r2SCAN+rVV10//rev-vdW-DF2 run on gaseous ZnC9H21NO in the saturated vapor over solid Zn2(C7H16NO)2(Et)2 (C7H16NO has SMILES CN(C)CCC(C)(C)[O-]), molecular solid crystallizing in P21/c, primitive cell containing 2 formula units (remark: the same calculation in rev-vdW-DF2 missed its lab check on differences between like compounds; melting and decomposition are ignored) finished: mole fraction in the saturated vapor at a total pressure of 1 Torr = 4.4e-05
ωB97M-V//ωB97X-D3(BJ) run on gaseous NHtBu, name: tert-butylaminyl radical (remark: spin-contaminated) finished: N 2p AO contribution to the ionized MO (vertical ionization) = 78 %, C 2p AO contribution to the ionized MO (vertical ionization) = 16 %, RMS radius of the vertically ionized orbital = 1.4 angstrom
transition-state theory on rev-vdW-DF2//r2SCAN+rVV10 run on non-crystalline SiO2 with 4.1 OH groups per square nanometre and Ru(CO)3(tmm·H) grafted onto O by reaction of Ru(tmm)(CO)3 with a surface O-H group, reaction Ru(CO)3(tmm·H)* + H2 → RuH(CO)3(tmm·H)* + H* (with that H on an atom that held the fragment), in-plane cell area 1.45 nm², pressure of the gas 10 Pa (remark: not checked against measurements; one patch of a glass that a learned potential made; the slab has a lower form; with estimated vibrations) finished: log10 of the surface reaction rate constant relative to the adsorbed state, k in s⁻¹, T = 250 °C = -1.1
r2SCAN+rVV10 run on amorphous Si3N4, surface groups: 4.3 NH2/nm² + 4.3 NH/nm², reaction [C4H10O3Si]H* + RuO4 → [C4H10O3Si]ORuO2(OH)* at a full inhibitor layer of butyltrihydroxysilane (bound by Si(nBu)(OH)3 + NH2* → SiC4H11O3* + NH3; 3.4 per nm²), 1.16 nm² of surface per supercell (remark: one patch of a glass that a learned potential made; the slab has a lower form) finished: transition-state H–O distance (reacting atoms) = 1.16 angstrom, transition-state C–O distance (reacting atoms) = 2.57 angstrom, transition-state C–H distance (reacting atoms) = 1.43 angstrom
HSE06 hybrid DFT run on an N vacancy near the interface of Si4O5N2 on Si(001), 0.6 Å into the Si from interface 1, at a site bonded to 3 Si (remark: one site in one model; the carrier is trapped on other atoms nearby) finished: net spin moment of the cell at charge 0 = 1 μ_B, smallest Si-Si interatomic distance across the vacant site (charge state 0) = 2.35 angstrom, Hirshfeld spin population of the most spin-polarized atom, Si, charge state 0 = 0.36 μ_B
r2SCAN+rVV10 run on polar orthorhombic (Pca21) Hf0.5Zr0.5O2 with Sc on 12.5% of the cation sites and compensating vacancies on 3.12% of the O sites, Hf14Zr14Sc4O62 SQS (one configuration), (001) film, in-plane strain -2% biaxial, single domain, long axis labelled 1, polarization axis labelled 3 with its sense taken from the fluorite parent (remark: the polar phase is strongly distorted) finished: clamped-ion elastic modulus C33 = 480 GPa
r2SCAN+rVV10 run on bare bixbyite Y2O3(111), reaction Y* + 3 Hacac(g) → Y vacancy holding 3 H + Y(acac)3(g) at a top Y atom (originally bonded to 5 O), 1.94 nm² cell (remark: this method missed its lab check on which materials etch) finished: overall ΔE per removed atom = -1.65 eV
RPBE//rev-vdW-DF2 run on the reaction CC(CF3)O* → CF3CO* + C* on Ru(0001) (remark: not checked against measurements) finished: reaction energy for separately adsorbed reactants and products = 0.03 eV
B2GP-PLYP-D3(BJ)//ωB97X-D3(BJ) run on gas-phase dissociative electron attachment e⁻ + TeHEt → TeEt + H⁻ (remark: not checked against measurements) finished: reaction threshold energy from thermochemistry at 0 K = 2.11 eV
HSE06 on r2SCAN+rVV10 geometries run on freestanding (001)-oriented tetragonal ZrO2 (P42/nmc) thin film with a thickness of 4 cation layers, bare slab, lateral cell dimensions optimized, areas based on the original cut, indices in the 3.6 × 3.6 × 5.2 Å basis (remark: not checked against measurements; the film left that phase as it relaxed, and what it became depends on the search) finished: slab energy in excess of the bulk crystal divided by the total area of both surfaces = 0.788 J/m^2, ΔE_tot w.r.t. the bulk P21/c phase = 413.3 meV per cation, absolute value of the vacuum-level discontinuity across the film = 0.00 eV
optB88-vdW//rev-vdW-DF2 run on TiI4 on the γ-TiAl(110) surface terminated by Al (remark: the same calculation in rev-vdW-DF2 missed its lab check on binding energies; an adsorbed state has a lower form, perhaps behind a barrier) finished: harmonic Gibbs free energy of adsorption at 10 Pa and 200 °C = 0.20 eV, harmonic Gibbs free energy of adsorption at 10 Pa and 300 °C = 0.46 eV, harmonic Gibbs free energy of adsorption at 10 Pa and 400 °C = 0.71 eV
HSE06-D3(BJ)//r2SCAN+rVV10 run on ZnO bulk phase (P63mc), etch reaction ZnO(s) + 2 HCl(g) + 2 PEt3(g) → ZnCl2(PEt3)2(g) + H2O(g) (remark: only r2SCAN+rVV10 has a lab check's verdict) finished: overall ΔE per removed atom = -2.46 eV